Computed values

formula & case & method & remark & result \\
\hline
methylated a-SiO₂ representing SiOCH, with surface densities of 2.8 nm⁻² for Si-CH₃ and 1.4 nm⁻² for OH & (1-ethyl-1,4-cyclohexadiene)(ethylbenzene)ruthenium adsorbed on a full inhibitor layer of bis(dimethylamino)dimethylsilane (bound by SiMe2(NMe2)2 + H* → SiC4H12N* + C2H7N; 0.7 per nm²), cell footprint 1.45 nm², gas pressure set to 10 Pa & transition-state theory on rev-vdW-DF2//r2SCAN+rVV10 & not checked against measurements; one patch of a glass that a learned potential made; the slab may have a lower form; with estimated vibrations & log10 of the equilibrium fractional coverage by the intact molecule, ignoring reactions (250 °C) -9.8 \\
gaseous Rh(PF3)3 & name: tris(trifluorophosphine)rhodium & ωB97X-D3(BJ) & - & Hirshfeld charge on the Rh atom 0.00 e; least positive Hirshfeld charge on one trifluorophosphine ligand -0.01 e; most positive Hirshfeld charge on one trifluorophosphine ligand 0.02 e; Hirshfeld spin population on the Rh atom 0.67; lowest Hirshfeld spin population on one trifluorophosphine ligand 0.10; highest Hirshfeld spin population on one trifluorophosphine ligand 0.12 \\
Ir(111)-(2×2) with 0.25 ML of O in fcc sites & surface Ir atom (bonded to 9 Ir, and to C of the adsorbate; 1.1 Å below the adsorbate-free surface's top heavy atom) beside reacted CH2 (split into CH (on Ir and O) and H (on Ir)), adsorbed at a surface density of 0.98 × 10¹⁴ per cm² & r2SCAN+rVV10 & other products may be lower & shortest bond length Ir-Ir 2.68 Å; longest bond length Ir-Ir 2.81 Å; bond length Ir-C (to the adsorbate) 1.96 Å \\
amorphous ternary oxide containing indium and zinc in a mole ratio of 1 to 3 & In atom (bonded to 5 O; 3.75 Å from the defect) at an O vacancy (charge +2; the missing O was bonded to 1 In and 4 Zn; nearest metals Zn at 2.0 Å, Zn at 2.0 Å, In at 2.3 Å, Zn at 2.8 Å and Zn at 2.9 Å) & HSE06 on r2SCAN geometries & such values missed their lab check, which had only other elements; a learned potential made the glass & quadrupole coupling C_Q of ¹¹⁵In -187 MHz \\
isolated slab with 8 metal-atom layers built from bulk P42/nmc Hf₀.₅Zr₀.₅O₂ in the (100) orientation & orientation given in the axes of a 3.6 × 3.6 × 5.2 Å cell, Hf planes alternating with Zr planes, 4 H₂O per surface, in-plane cell area 37 Å² & LDA on r2SCAN+rVV10 geometries & the same calculation in r2SCAN+rVV10 missed its lab check; rough, as the bare film leaves this phase & energy change from the bare film (per H2O taken up, negative if favorable) -1.395 eV \\
single Ag atom on suspended 1H-MoS₂ monolayer with a nearest opposite-face pair of S vacancies at 2% biaxial tension & - & RPBE on r2SCAN+rVV10 geometries & not checked against measurements & barrier to pass through the sheet from where it lands 3.27 eV \\
reaction Si₃H₈* + Cl* → SiH₃SiH₂SiH₂* + HCl* on Si-terminated NiSi₂(111) & - & RPBE//rev-vdW-DF2 & - & activation barrier from the separately adsorbed reactants 1.59 eV \\
InGaZnO₄ quenched into the amorphous state at 270 K ps⁻¹ & O atom (bonded to 1 In, 1 Ga and 1 Zn at 1.83 to 2.09 Å), non-defective cell, melt-quench realization 8 & r2SCAN with semicore states & such values missed their lab check; a learned potential made the glass & quadrupole coupling C_Q of ¹⁷O 5.20 MHz \\
Al on Sn's site in free-standing monolayer 1T-SnSe2 & - & r2SCAN+rVV10 & a carrier spreads over the cell; not checked against measurements & formation energy when neutral (from fcc Al and α-Sn) -0.18 eV \\
amorphous TiN with one Ti atom replaced by Mg & unweighted average over sites & PBEsol on r2SCAN geometries & not checked against measurements; a learned potential made the glass; sites were chosen for an easy hop of the host's atom & binding energy to a neighbouring Ti vacancy (positive if they attract) 0.09 eV; barrier to hop into a neighbouring Ti vacancy 0.58 eV; activation energy of the vacancy hop relative to Ti's own (barrier difference less binding) -0.90 eV \\
amorphous Si3N4 with 4.3 NH2 and 4.3 NH per nm² & etch step (*N)3SiF + HF(g) + NH3(g) → (*N)2SiF2 + *NH + NH3(g) (HF breaking the Si-N back bond, with NH3 as the proton's relay), at the Si that starts bonded to F at 1.61, N at 1.74, N at 1.74 and N at 1.75 Å, whose 1.74 Å bond breaks, 1.16 nm² cell & r2SCAN+rVV10 & its edge-sharing tetrahedra may be unusually reactive; one patch of a glass that a learned potential made; one site of one small amorphous model; the surface is metastable, as it has a lower form & highest occupied level of the slab (after the step, with any gaseous product gone, relative to vacuum) -4.91 eV; lowest unoccupied level of the slab (after the step, with any gaseous product gone, relative to vacuum) -0.88 eV; change in the cell's outward dipole (after the step, with any gaseous product gone, from the surface before the step) -0.14 e Å \\
aqueous reaction H2O + H14Si9 (SMILES [SiH2]1[SiH]2[SiH2][SiH]3[SiH2][SiH]1[SiH2][SiH]3[SiH2]2) → H14OSi9 (SMILES O[Si]12[SiH2][SiH]3[SiH2][SiH]([SiH2][SiH]1[SiH2]3)[SiH2]2) + H2 & 1 M undissociated species in pure water, implicit solvent only & r2SCAN-D4/SMD//B3LYP-D4 & checked against only a few measurements & Gibbs energy of reaction at 25 °C -42.4 kJ/mol \\
gas-phase dissociative ionization e⁻ + In(MeCp) → In + MeCp⁺ + 2 e⁻ & - & PBE0-D3(BJ)//ωB97X-D3(BJ) & not checked against measurements; a ground state's spin is unsure & thermochemical threshold energy at 0 K 10.90 eV \\
rutile TiO₂ codoped with 2 Al_Ti and 2 F_O per 8 f.u. & lowest-energy arrangement identified, zero stress, space group Cm (No. 8) & r2SCAN+rVV10 & not checked against measurements & share of O in the valence band edge 0.95; share of Ti in the conduction band edge 0.92; share of O in the conduction band edge 0.07 \\
clean Ru(0001) & H2O adsorbed on a full inhibitor layer of benzaldehyde (bound by benzaldehyde → C7H5O* + ½ H2; 2.5 per nm²), surface cell area 1.57 nm² & r2SCAN+rVV10 & includes a rearrangement of the surface & change in the cell's dipole moment on adsorption (positive if its positive end points outward) 0.07 e Å; change in work function on adsorption -0.08 eV; zero-point correction to the adsorption energy 0.13 eV; harmonic entropy of adsorption (250 °C, 1 bar) -169 J/(mol K) \\
monoclinic (P21/c) Hf0.75Zr0.25O2 with Ba on 3.12% of the cation sites and compensating vacancies on 1.56% of the O sites & stress-free, one quasi-random Hf23Zr8BaO63 cell & r2SCAN+rVV10 & not checked against measurements & Hill bulk modulus 174 GPa; Hill shear modulus 97 GPa \\
amorphous ternary oxide containing indium and gallium in a mole ratio of 1 to 1 & O atom (bonded to 1 In and 2 Ga; 2.55 Å from the defect) at interstitial H (charge -1; as H on metal; nearest metals Ga at 1.7 Å, In at 2.0 Å, Ga at 2.7 Å, In at 3.3 Å and In at 3.3 Å) & LAK on r2SCAN geometries & such values missed their lab check; a learned potential made the glass; usually not the lowest form at this charge & quadrupole coupling C_Q of ¹⁷O 6.14 MHz \\
polar orthorhombic (Pca21) HfO2 with Gd on 12.5% of the cation sites and compensating vacancies on 3.12% of the O sites & (111) film at +2% biaxial strain, one quasi-random Hf28Gd4O62 cell & GGA-PBEsol & not checked against measurements & lattice constant a 5.280 Å; lattice constant b 5.112 Å; lattice constant c 5.140 Å \\
ligand-exchange pathway from TiCl₄ + SiH₂I₂ to TiCl₃I + SiH₂ClI in the gas phase & - & transition-state theory with Eckart tunneling on r2SCAN-D4//ωB97X-D3(BJ) & not checked against measurements & log10 of the rate constant in cm³ molecule⁻¹ s⁻¹ (100 °C, high-pressure limit) -29.0; log10 of the rate constant in cm³ molecule⁻¹ s⁻¹ (200 °C, high-pressure limit) -26.0; log10 of the rate constant in cm³ molecule⁻¹ s⁻¹ (300 °C, high-pressure limit) -24.0; log10 of the rate constant in cm³ molecule⁻¹ s⁻¹ (400 °C, high-pressure limit) -22.6 \\
glassy Ga₂O₃ & Ga atom (bonded to 5 O; 3.58 Å from the defect) at an O vacancy holding one H (charge -1; as H on metal; the missing O was bonded to 3 Ga; nearest metals Ga at 1.3 Å, Ga at 1.6 Å, Ga at 2.6 Å, Ga at 3.5 Å and Ga at 3.5 Å) & LAK on r2SCAN geometries & such values missed their lab check; a learned potential made the glass; metals trap two of the electrons, and in HSE06 such forms are almost never as stable as charge +1 & quadrupole coupling C_Q of ⁷¹Ga -11.3 MHz \\
elementary step CO₂* → CO* + O* on O-covered Rh(111) with 9.9 preadsorbed O atoms per nm² & supercell area of 1.01 nm² & r2SCAN+rVV10//rev-vdW-DF2 & not checked against measurements; the layer rearranges into a higher form than its reference, and a lower one may exist; the search may have missed a lower arrangement of the layer; the slab's lower magnetic state isn't used & reaction energy (each species adsorbed separately) 1.16 eV \\
single gas-phase pair of neutral As and Se atoms & interaction energy as a fraction of the bare internuclear repulsion, lowest state identified & scalar-relativistic r2SCAN & not checked against measurements & screening function (0.6 Å apart) 0.0376; screening function (0.7 Å apart) 0.0246; screening function (0.8 Å apart) 0.0161; screening function (0.9 Å apart) 0.0110; screening function (1 Å apart) 0.00768; screening function (1.1 Å apart) 0.00543 \\
a-Al₂O₃ (7.2 F/nm²) & O atom (bonded to H and C, and to Al of the surface) of intact adsorbed MeOH, adsorbed at a surface density of 0.90 × 10¹⁴ per cm² & r2SCAN+rVV10 & one small patch, and a learned potential made the glass; the surface is metastable, as it has a lower form & bond length O-H 0.96 Å; bond length O-C 1.46 Å; bond length O-Al (to the surface) 1.93 Å; height above the adsorbate-free surface's top heavy atom 0.1 Å \\
hexagonal gallium(III) nitride & As atom occupying a Ga lattice site (As_Ga), charge +1, spin 1/2, about C3v symmetry, nucleus: As with 4 N at 1.91 to 2.16 Å, part of the defect, 2.16 Å from the atom with the most spin & HSE06 hybrid DFT & this charge is never the stable one; the isotropic part lacks core polarization; in a test radical the isotropic part was over 25% off the all-electron value & principal ⁷⁵As hyperfine value (smallest in size) 4355 MHz; principal ⁷⁵As hyperfine value (middle in size) 4355 MHz; principal ⁷⁵As hyperfine value (largest in size) 4409 MHz \\